DFT results

With r2SCAN+D3(BJ), we obtain for C12H8AuN5O3 (space group C2) (+1.5% biaxial strain in the (001) plane) (remark: doubtful) a m_h* (harmonic average over directions) of 2.282 mₑ.
With PBEsol, we obtain for γ′-Co₃Ti (-3% biaxial strain in the (110) plane) a net magnetization of 0.12 μB per atom.
With HSE06, we obtain for monoclinic Ag₃PdZn (space group Cm, monoclinic) a DOS near E_F (about ±0.4 eV) of 0.252 states/eV per atom.
Calculations on hafnon (hafnium(IV) silicate) (-1% biaxial strain in the (001) plane) with GLLB-SC (remark: doubtful: the k-points may have missed a band edge, or a crossing of bands) yield a calculated VBM–CBM gap of 8.93 eV. Experimentally, unstrained HfSiO4 (amorphous) has a band gap of 6.0 eV.
With AFQMC, we obtain for rhombohedral AsBiTe₃ (space group R3m, rhombohedral) an atomization energy per atom of 2.658 eV per atom.
With r2SCAN, we obtain for trigonal Na₂Se₂Sr (space group P3̄m1, trigonal) (+2% biaxial strain in the (11-20) plane) a m_h* (harmonic average over directions) of 0.717 mₑ, a total energy per atom referenced to zero strain of 4.198 meV atom⁻¹ and an avg. in-plane stress (+ = tension) of 1.259 GPa.
Calculations on cubic AlPt₃ (space group Pm3̄m, cubic) (+1% biaxial strain in the (111) plane) with MEAM (force field) yield a total energy per atom referenced to zero strain of 3.268 meV atom⁻¹ and an avg. in-plane stress (+ = tension) of 3.530 GPa.
With rVV10, we obtain for monoclinic C₄Cl₆ (space group C2/m, monoclinic) (remark: doubtful) an electron band mass of 1.50 mₑ.
With r2SCAN, we obtain for orthorhombic Ge₄Nb₃VY₂ (space group C222, orthorhombic) a calculated VBM–CBM gap of 0.00 eV.
With SevenNet-0 (machine-learned potential), we obtain for rhombohedral AsBaBrCa (space group R3̄m, rhombohedral) a lowest optical-branch frequency at the BZ center (negative for an imaginary mode) of 38.68 cm^-1.
With LDA, we obtain for L21 AlCo₂Mn (+1.6% biaxial strain in the (110) plane) a DOS near E_F (about ±0.2 eV) of 0.560 states/eV per atom, an average Fermi velocity of 1.483 10⁵ m/s, a spin polarisation of the electronic states near the Fermi level of 83.18 % and a largest local magnetic moment (spin contribution) of 2.547 μ_B.
With rev-vdW-DF2, we obtain for Pb2HgS2I2 (space group C2/m) an elastic Debye temperature θ_D of 124.8 K.
With r2SCAN, we obtain for tetragonal Co₈Fe (space group I4/mmm, tetragonal) (-2% uniaxial strain along [110]) a DOS near E_F (about ±0.2 eV) of 0.679 states/eV per atom, a spin polarisation of the electronic states near the Fermi level of -63.00 % and a largest local magnetic moment (spin contribution) of 2.862 μ_B.
With v2-sregTM, we obtain for tetragonal Ni₂ReRh₅ (space group I4/mmm, tetragonal) a DOS near E_F (about ±0.2 eV) of 1.109 states/eV per atom, a spin polarisation of the electronic states near the Fermi level of -18.61 % and a largest local magnetic moment (spin contribution) of 0.548 μ_B.
Calculations on tetragonal HgMg₄S₅ (space group I4̄, tetragonal) with r2SCAN yield an onset energy of strong light absorption (abs. coeff. 10/μm) of 3.563 eV, a reflectivity at 589 nm of 15.44 %, a 589 nm refractive index of 2.294, an extinction coefficient κ (λ = 589 nm) of 0.000, a 193 nm refractive index of 2.748 and an extinction coefficient κ (λ = 193 nm) of 1.457.
Calculations on monoclinic As₂C₂F₁₂N₂Te₄ (space group P2₁/c, monoclinic) (at 1 GPa) with HSE06+D3 yield a V/N of 18.0 Å³/atom.